PBE+D3(BJ) gives CuAu-ordered Ga2AsP (space group P-4m2) (-1.5% biaxial strain in the (001) plane) a hole mass (harmonic mean over directions) of 0.141 m_e, an energy relative to the unstrained cell of 4.734 meV/atom and a mean in-plane stress, positive in tension of -2.014 GPa.
DFT (r2SCAN) predicts that trigonal Mg3Zn3S5Se (space group P3m1, #156) (uniaxially strained by -2.25% along [11-20], zero transverse strain) has a hole mass (harmonic mean over directions) of 0.480 m_e, an energy relative to the unstrained cell of 3.877 meV/atom and a uniaxial stress, positive in tension of -2.482 GPa.
DFT-PBEsol gives rhombohedral ScLuS3 (space group R-3c, #167) a hole mass (harmonic mean over directions) of 0.367 m_e.
r2SCAN+D3(BJ) gives trigonal Mo2SSe3 (space group P3m1, #156) (ε_biax = -1% in the (0001) plane) a hole mass (harmonic mean over directions) of 0.947 m_e, an energy relative to the unstrained cell of 3.361 meV/atom and a mean in-plane stress, positive in tension of -2.554 GPa.
DFT-PBE gives monoclinic RbBSe3 (space group P2_1/c, #14) (ε_biax = -0.8% in the (100) plane) a hole mass (harmonic mean over directions) of 1.214 m_e, an energy relative to the unstrained cell of 0.438 meV/atom and a mean in-plane stress, positive in tension of -0.311 GPa.
DFT (r2SCAN) predicts that TiSn3S3Se5 (space group P3m1) (-0.5% biaxial strain in the (0001) plane) (remark: doubtful: the k-points may have missed a band edge, or a crossing of bands) has a hole mass (harmonic mean over directions) of 0.430 m_e.
GLLB-SC predicts that a nanosheet of CdHgBr4 (remark: doubtful) has a hole mass (harmonic mean over directions) of 1.111 m_e.
DFT-PBEsol predicts that CdZn3F8 (space group C2/m) (remark: doubtful) has a hole mass (harmonic mean over directions) of 2.195 m_e.
DFT (r2SCAN) predicts that monoclinic Mg5S4Se (space group Cm, #8) (remark: doubtful) has a hole mass (harmonic mean over directions) of 0.987 m_e.
DFT (LDA) predicts that a nanosheet of Sc6SSe4Te4 has a hole mass (harmonic mean over directions) of 0.260 m_e.
optB86b-vdW predicts that tetragonal La2ScAlO6 (space group P4/mmm, #123) (external pressure of 1.5 GPa) has a hole mass (harmonic mean over directions) of 0.756 m_e.
DFT (LDA) predicts that orthorhombic GaPO4 (space group C222_1, #20) (ε_[010] = -0.8%, uniaxial) has a hole mass (harmonic mean over directions) of 3.468 m_e.
DFT-PBEsol predicts that orthorhombic MgZnSn4O10 (space group Amm2, #38) (under biaxial strain of +2% in the (001) plane, other dimensions fixed) (remark: doubtful) has a hole mass (harmonic mean over directions) of 1.657 m_e.
DFT-PBE predicts that trigonal YAlN2 (space group P3m1, #156) has a hole mass (harmonic mean over directions) of 1.611 m_e.
DFT-PBEsol predicts that monoclinic TiWO5 (space group Pm, #6) (external pressure of 5 GPa) has a hole mass (harmonic mean over directions) of 1.859 m_e.
rev-vdW-DF2 predicts that Al3B3N5P (space group Amm2) has a hole mass (harmonic mean over directions) of 1.480 m_e.
DFT (r2SCAN) gives orthorhombic Si3GeO8 (space group Pmmm, #47) (ε_[100] = +1%, uniaxial) a hole mass (harmonic mean over directions) of 1.253 m_e, an energy relative to the unstrained cell of 1.376 meV/atom and a uniaxial stress, positive in tension of 5.733 GPa.
r2SCAN+D3(BJ) predicts that monoclinic In5AlP6 (space group Cm, #8) (ε_[001] = +1.5%, uniaxial) has a hole mass (harmonic mean over directions) of 0.214 m_e.
DFT-PBE gives rhombohedral KLiTaNbO6 (space group R3, #146) (remark: doubtful) a hole mass (harmonic mean over directions) of 3.998 m_e.
DFT-PBEsol predicts that rhombohedral In2Ga5P7 (space group R3m, #160) has a hole mass (harmonic mean over directions) of 0.235 m_e.
DFT (r2SCAN) predicts that KTaO3 (space group Pm-3m) (remark: doubtful) has a hole mass (harmonic mean over directions) of 1.469 m_e.
DFT-PBEsol gives PtPdF8 (space group C2) (-1% uniaxial strain along [100]) (remark: doubtful) a hole mass (harmonic mean over directions) of 3.434 m_e.
PBE+D3(BJ) gives natrite (Na2CO3) (ε_biax = +3% in the (010) plane) (remark: doubtful) a hole mass (harmonic mean over directions) of 3.007 m_e.
DFT-PBE predicts that hexagonal K5LiS3 (space group P-62m, #189) (remark: doubtful) has a hole mass (harmonic mean over directions) of 6.099 m_e.
vdW-DF2 gives orthorhombic SiGe (space group Imm2, #44) (under biaxial strain of +1% in the (010) plane, other dimensions fixed) a hole mass (harmonic mean over directions) of 0.134 m_e.
optB88-vdW gives orthorhombic HfTiO4 (space group Pmmn, #59) (external pressure of 4 GPa) a hole mass (harmonic mean over directions) of 1.123 m_e.
DFT-PBEsol gives tetragonal LaAlO3 (space group I4/mcm, #140) (shear strain of +1.5% between the [110] and [001] directions) (remark: doubtful) a hole mass (harmonic mean over directions) of 1.456 m_e.
DFT-PBEsol predicts that monoclinic Cu4In3GaO8 (space group P2/m, #10) (uniaxially strained by +3% along [100], zero transverse strain) (remark: doubtful: the gap is so narrow that the bands may be inverted) has a hole mass (harmonic mean over directions) of 2.752 m_e.
PBE+D3(BJ) predicts that monoclinic HfPtS4 (space group P2/m, #10) has a hole mass (harmonic mean over directions) of 0.573 m_e, a shear modulus (Hill average) of 25.67 GPa, a Young's modulus (Hill average) of 63.90 GPa and a Poisson's ratio (Hill average) of 0.245.
DFT (r2SCAN) predicts that trigonal Cd5MgS5Se (space group P3m1, #156) (external pressure of 0.5 GPa) has a hole mass (harmonic mean over directions) of 0.499 m_e.
PBEsol+D3(BJ) gives Ca2SrP2O8 (space group R-3m) (remark: doubtful) a hole mass (harmonic mean over directions) of 1.504 m_e.
SCAN gives alpha-quartz-type FePO4 (space group P3_121, #152) (ε_biax = -1.5% in the (11-20) plane) (remark: not the ground state; doubtful: the result may have an error that comes from the set-up or the analysis) a hole mass (harmonic mean over directions) of 3.525 m_e.